Computed values

DFT-LDA gives ZrTaCu2 in P4mm a density of states within about 0.4 eV of the Fermi level of 0.872 states/eV per atom.

SCAN predicts that MgSnO2 in P3m1 (fixed MgZnO2 cell) has a density of states within about 0.4 eV of the Fermi level of 0.132 states/eV per atom.

DFT-LDA gives Ge5C in P-62m ((0001) plane strained biaxially by +2%) a density of states within about 0.4 eV of the Fermi level of 0.100 states/eV per atom.

DFT-LDA gives CoZn4O5 in P3m1 a density of states within about 0.4 eV of the Fermi level of 0.436 states/eV per atom.

GGA-PBE gives Pb3Ge13 in P3m1 a density of states within about 0.4 eV of the Fermi level of 0.182 states/eV per atom.

revPBE predicts that Ge3As4 in P63/m has a density of states within about 0.4 eV of the Fermi level of 0.280 states/eV per atom.

rev-vdW-DF2 gives MoVW2Se8 in P2/m a density of states within about 0.4 eV of the Fermi level of 0.467 states/eV per atom.

GGA-PBEsol gives ZrSn3Se8 in R-3m (on the lattice of ZrSn3S8) (remark: doubtful) a density of states within about 0.4 eV of the Fermi level of 0.278 states/eV per atom.

GGA-PBE predicts that MgHf11Si8 in P4/m has a density of states within about 0.4 eV of the Fermi level of 0.583 states/eV per atom.

GGA-PBEsol predicts that Li4Fe3CoSe8 in R-3m (remark: doubtful) has a density of states within about 0.4 eV of the Fermi level of 0.661 states/eV per atom.

GGA-PBEsol gives LaMn4Zn8 in I4/mmm a density of states within about 0.4 eV of the Fermi level of 0.875 states/eV per atom, a spin polarisation near the Fermi level of -27.56 % and a largest spin moment on one atom of 2.540 μB.

vdW-DF-C09 predicts that SnMoS4 in P21/m ((001) plane strained biaxially by -1%) has a density of states within about 0.4 eV of the Fermi level of 0.248 states/eV per atom.

MS2 gives Mg14SnSb in Amm2 a density of states within about 0.4 eV of the Fermi level of 0.404 states/eV per atom.

AM05 gives Hf3Nb3Al6C10 in P-3m1 a density of states within about 0.4 eV of the Fermi level of 0.197 states/eV per atom.

DFT-LDA predicts that HfTaV4N6 in P3m1 has a density of states within about 0.4 eV of the Fermi level of 0.668 states/eV per atom.

GGA-PBEsol gives α-MnTe in P63/mmc (spin-restricted) a density of states within about 0.4 eV of the Fermi level of 1.135 states/eV per atom and an energy relative to the ferromagnetic start of 138.3 meV per Mn atom.

AM05 predicts that NbSSe in P3m1 ((0001) plane strained biaxially by +2.4%) (remark: doubtful) has a density of states within about 0.4 eV of the Fermi level of 0.722 states/eV per atom.

r2SCAN meta-GGA gives In in R-3m a density of states within about 0.4 eV of the Fermi level of 0.405 states/eV per atom and a highest zone-centre vibration of the computed cell of 135.9 cm⁻¹.

GGA-PBE predicts that LuVCd in Fmm2 has a density of states within about 0.4 eV of the Fermi level of 0.631 states/eV per atom and a largest spin moment on one atom of 2.386 μB.

GGA-PBEsol gives MoFeNi2P2 in Amm2 ((001) plane strained biaxially by +1%) a density of states within about 0.4 eV of the Fermi level of 0.661 states/eV per atom, a spin polarisation near the Fermi level of -30.63 %, a largest spin moment on one atom of 1.897 μB, an energy relative to the unstrained cell of 2.210 meV/atom and a mean in-plane stress, positive in tension of 3.260 GPa.

GFN1-xTB (tight binding) predicts that NbMo3S8 in Pmm2 ((010) plane strained biaxially by -2.4%) (remark: doubtful: it relaxed to a cell whose proportions differ from the given one's by over 8%) has a density of states within about 0.4 eV of the Fermi level of 0.296 states/eV per atom, an energy relative to the unstrained cell of 10.91 meV/atom and a mean in-plane stress, positive in tension of -4.597 GPa.

GGA-PBE predicts that Li3V3NbO8 in C2/m has a density of states within about 0.4 eV of the Fermi level of 0.417 states/eV per atom, a spin polarisation near the Fermi level of 14.96 % and a largest spin moment on one atom of 1.609 μB.

GGA-PBE gives TaSi5C5Sn in P3 (+1.5% [11-20] uniaxial strain) a density of states within about 0.4 eV of the Fermi level of 0.234 states/eV per atom, an energy relative to the unstrained cell of 1.669 meV/atom and a uniaxial stress, positive in tension of 2.880 GPa.

GGA-PBE gives Fe2SnGe in P-6m2 a density of states within about 0.4 eV of the Fermi level of 0.791 states/eV per atom, a spin polarisation near the Fermi level of -38.69 % and a largest spin moment on one atom of 1.586 μB.